Simulation summary

the 3C polytype of SiC (F-43m) with bismuth substituting for 3.7% of the silicon at a dopant density of 1.8×10²¹ cm⁻³ (regularly spaced neutral dopants, constrained to the pristine r2SCAN cell, no SO coupling) was studied in TASK on r2SCAN geometries (remark: the same calculation in HSE06 missed its lab check), where its E_F − E_V equals 2.702 eV, its electron optical effective mass equals 0.371 mₑ and its unscreened plasma frequency equals 2.58 eV.
InAs (F-43m) at 6.25% Sn occupancy of the In site (1.1×10²¹ Sn atoms per cm³) (neutral dopants in a periodic supercell, lattice constants fixed at the undoped r2SCAN+rVV10 values, without SOC) was studied in TASK on r2SCAN geometries (remark: the same calculation in HSE06 missed its lab check; the sampled k-points may miss some valleys), where its E_F − E_V equals 1.796 eV and its increase in the optical absorption threshold energy equals 1.280 eV.
Within r2SCAN, the 3C polytype of SiC (F-43m) with tellurium substituting for 3.12% of the silicon at a dopant density of 1.5×10²¹ cm⁻³ (ordered doping, neutral -43m-symmetry centers, lattice parameters constrained to undoped r2SCAN values, excluding spin-orbit coupling) (remark: the same calculation in HSE06 missed its lab check; another form is close in energy, and other methods may prefer it) is found to have an E_F − E_V of 2.521 eV, an electron optical effective mass of 0.431 mₑ and an unscreened plasma frequency of 3.11 eV.
Zr-doped InGaZnO4 (R3m, 6.25% of Zn sites, 7.7×10²⁰ cm⁻³) (gallium and zinc occupying different crystal layers, neutral dopant superlattice, r2SCAN cell parameters of the undoped host, SOC excluded) was studied in TASK on r2SCAN geometries (remark: the same calculation in HSE06 missed its lab check), where its E_F − E_V equals 3.994 eV, its increase in the optical absorption threshold energy equals 1.357 eV, its electron optical effective mass equals 0.509 mₑ and its unscreened plasma frequency equals 2.04 eV.
Nb-substituted InGaZnO4 (R3m, 11.1% of the In sublattice, 1.4×10²¹ cm⁻³) (ordered uncharged dopants of point symmetry m, crystal with separate gallium and zinc layers, r2SCAN-optimized lattice of the undoped material, spin-orbit effects ignored) was studied in HSE06 on r2SCAN geometries (remark: this method missed its lab check; another form is close in energy, and other methods may prefer it), where its E_F − E_V equals 4.203 eV, its increase in the optical absorption threshold energy equals 1.220 eV, its electron optical effective mass equals 0.493 mₑ and its unscreened plasma frequency equals 1.95 eV.
F-43m SiGe containing 8.7×10²⁰ cm⁻³ of Bi_Ge defects (3.7% of Ge sites) (ordered alloy, periodically repeated neutral dopants, lattice constants fixed at the undoped r2SCAN values, no SOC) was studied in r2SCAN (remark: the same calculation in HSE06 missed its lab check), where its E_F − E_V equals 0.977 eV, its electron optical effective mass equals 0.379 mₑ and its unscreened plasma frequency equals 1.78 eV.
Within r2SCAN, the 3C polytype of SiC (F-43m) with phosphorus substituting for 3.7% of the silicon at a dopant density of 1.8×10²¹ cm⁻³ (regularly spaced neutral dopants, constrained to the pristine r2SCAN cell, no SO coupling) (remark: the same calculation in HSE06 missed its lab check) is found to have an E_F − E_V of 2.397 eV, an electron optical effective mass of 0.385 mₑ and an unscreened plasma frequency of 2.53 eV.
Within LAK on r2SCAN geometries, Te-doped 3C-SiC (F-43m, 7.6×10²⁰ cm⁻³, 1.56% of C sites substituted) (regularly spaced neutral dopants, constrained to the pristine r2SCAN cell, no SO coupling) (remark: the same calculation in HSE06 missed its lab check; the Fermi level is uncertain) is found to have an E_F − E_V of 2.353 eV.
Within LAK on r2SCAN geometries, Sn-doped InGaZnO4 (R3m, 4% of Ga sites, 4.9×10²⁰ cm⁻³) (gallium and zinc occupying different crystal layers, neutral dopant superlattice, r2SCAN cell parameters of the undoped host, SOC excluded) (remark: the same calculation in HSE06 missed its lab check) is found to have an E_F − E_V of 2.667 eV, an increase in the optical absorption threshold energy of 0.691 eV, an electron optical effective mass of 0.360 mₑ and an unscreened plasma frequency of 1.37 eV.
Within HSE06 on r2SCAN geometries, Zr-substituted InGaZnO4 (R3m, 11.1% of the Zn sublattice, 1.4×10²¹ cm⁻³) (gallium and zinc occupying different crystal layers, neutral dopant superlattice, r2SCAN cell parameters of the undoped host, SOC excluded) (remark: this method missed its lab check) is found to have an E_F − E_V of 4.835 eV, an increase in the optical absorption threshold energy of 1.847 eV, an electron optical effective mass of 0.600 mₑ and an unscreened plasma frequency of 2.50 eV.
F-43m GaAs containing 8.1×10²⁰ cm⁻³ of Sn_Ga defects (3.7% of Ga sites) (regularly spaced neutral dopants, constrained to the pristine r2SCAN cell, no SO coupling) was studied in LAK on r2SCAN geometries (remark: the same calculation in HSE06 missed its lab check; the sampled k-points may miss some valleys), where its E_F − E_V equals 1.982 eV, its increase in the optical absorption threshold energy equals 0.611 eV, its electron optical effective mass equals 0.222 mₑ and its unscreened plasma frequency equals 2.25 eV.
Within LAK on r2SCAN geometries, hexagonal GaN (P63mc) with Si substituting for 2.78% of the Ga atoms (1.2×10²¹ cm⁻³) (regularly spaced neutral dopants, constrained to the pristine r2SCAN cell, no SO coupling) (remark: the same calculation in HSE06 missed its lab check) is found to have an E_F − E_V of 3.965 eV, an increase in the optical absorption threshold energy of 1.450 eV, an electron optical effective mass of 0.464 mₑ and an unscreened plasma frequency of 1.90 eV.
hexagonal ZnO (P63mc) with Sc substituting for 2.78% of the Zn atoms (1.2×10²¹ cm⁻³) (regularly spaced neutral dopants, constrained to the pristine r2SCAN cell, no SO coupling) was studied in LAK on r2SCAN geometries (remark: the same calculation in HSE06 missed its lab check), where its E_F − E_V equals 2.668 eV, its increase in the optical absorption threshold energy equals 1.341 eV, its electron optical effective mass equals 0.473 mₑ and its unscreened plasma frequency equals 1.85 eV.
the 3C polytype of SiC (F-43m) with bismuth substituting for 3.12% of the silicon at a dopant density of 1.5×10²¹ cm⁻³ (regularly spaced neutral dopants, constrained to the pristine r2SCAN cell, no SO coupling) was studied in LAK on r2SCAN geometries (remark: the same calculation in HSE06 missed its lab check), where its E_F − E_V equals 2.714 eV, its electron optical effective mass equals 0.384 mₑ and its unscreened plasma frequency equals 2.33 eV.
Nb-substituted InGaZnO4 (R3m, 25% of the In sublattice, 3.1×10²¹ cm⁻³) (crystal with Ga and Zn in separate layers, periodic array of neutral dopants, at the undoped r2SCAN lattice, site symmetry 3m, no spin-orbit coupling) was studied in r2SCAN (remark: the same calculation in HSE06 missed its lab check; another form is close in energy, and other methods may prefer it; the band is ill-defined, so it's taken as rigid; dopant states pin the Fermi level, so the carrier count is an estimate), where its E_F − E_V equals 3.206 eV and its increase in the optical absorption threshold energy equals 1.461 eV.
P-doped Ge (Fd-3m, 6.8×10²⁰ cm⁻³, 1.56 at.% substitutional P) (neutral dopants in a periodic supercell, undoped r2SCAN lattice parameters, without SOC, CBM taken at L) was studied in LAK on r2SCAN geometries (remark: the same calculation in HSE06 missed its lab check; the sampled k-points may miss some valleys), where its E_F − E_V equals 1.063 eV, its increase in the optical absorption threshold energy equals 0.305 eV, its electron optical effective mass equals 0.188 mₑ and its unscreened plasma frequency equals 2.24 eV.
Within r2SCAN, SnO2 (P42/mnm) doped on the Sn site at an atomic ratio W/(W + Sn) = 2.08% (5.7×10²⁰ cm⁻³) (regularly spaced neutral dopants, constrained to the pristine r2SCAN cell, no SO coupling) (remark: the same calculation in HSE06 missed its lab check) is found to have an E_F − E_V of 2.714 eV, an increase in the optical absorption threshold energy of 1.055 eV, an electron optical effective mass of 0.351 mₑ and an unscreened plasma frequency of 1.50 eV.
3C-SiC (F-43m) with Te on 1.56% of the Si sites (7.6×10²⁰ cm⁻³) (periodic array of neutral dopants, at the undoped r2SCAN lattice, no spin-orbit coupling) was studied in r2SCAN (remark: the same calculation in HSE06 missed its lab check), where its E_F − E_V equals 2.244 eV, its electron optical effective mass equals 0.380 mₑ and its unscreened plasma frequency equals 2.34 eV.
Within HSE06 on r2SCAN geometries, 4H-SiC (P63mc) with Sb on 2.08% of the Si sites (1.0×10²¹ cm⁻³) (periodic array of neutral dopants, site beside 4 C (hexagonal), at the undoped r2SCAN lattice, site symmetry 3m, no spin-orbit coupling) (remark: this method missed its lab check; another form is close in energy, and other methods may prefer it) is found to have an E_F − E_V of 3.420 eV, an electron optical effective mass of 0.417 mₑ and an unscreened plasma frequency of 1.83 eV.
Within HSE06 on r2SCAN geometries, germanium-doped P6₃mc ZnO with 2.08% substitution on the zinc sublattice (8.8×10²⁰ dopant atoms/cm³) (regularly spaced neutral dopants, constrained to the pristine r2SCAN cell, no SO coupling) (remark: this method missed its lab check; the Fermi level is uncertain) is found to have an E_F − E_V of 3.749 eV and an increase in the optical absorption threshold energy of 1.424 eV.
Sb-doped Ge (Fd-3m, 3.4×10²⁰ cm⁻³, 0.781 at.% substitutional Sb) (neutral dopants in a periodic supercell, undoped r2SCAN lattice parameters, without SOC, CBM taken at L) was studied in HSE06 on r2SCAN geometries (remark: this method missed its lab check; the sampled k-points may miss some valleys), where its E_F − E_V equals 1.014 eV, its increase in the optical absorption threshold energy equals 0.344 eV, its electron optical effective mass equals 0.146 mₑ and its unscreened plasma frequency equals 1.80 eV.
the 3C polytype of SiC (F-43m) with arsenic substituting for 3.7% of the carbon at a dopant density of 1.8×10²¹ cm⁻³ (regularly spaced neutral dopants, constrained to the pristine r2SCAN cell, no SO coupling) was studied in LAK on r2SCAN geometries (remark: the same calculation in HSE06 missed its lab check), where its E_F − E_V equals 2.443 eV, its electron optical effective mass equals 0.385 mₑ and its unscreened plasma frequency equals 2.53 eV.
Within r2SCAN, F-43m SiGe containing 3.7×10²⁰ cm⁻³ of Sb_Ge defects (1.56% of Ge sites) (ordered alloy, periodically repeated neutral dopants, lattice constants fixed at the undoped r2SCAN values, no SOC) (remark: the same calculation in HSE06 missed its lab check) is found to have an E_F − E_V of 0.909 eV, an electron optical effective mass of 0.334 mₑ and an unscreened plasma frequency of 1.23 eV.
Within r2SCAN, InAs (F-43m) with S on 1.56% of the As sites (2.8×10²⁰ cm⁻³) (periodic array of neutral dopants, at the undoped r2SCAN+rVV10 lattice, no spin-orbit coupling) (remark: the same calculation in HSE06 missed its lab check; the sampled k-points may miss some valleys) is found to have an E_F − E_V of 1.310 eV, an increase in the optical absorption threshold energy of 1.272 eV, an electron optical effective mass of 0.240 mₑ and an unscreened plasma frequency of 1.26 eV.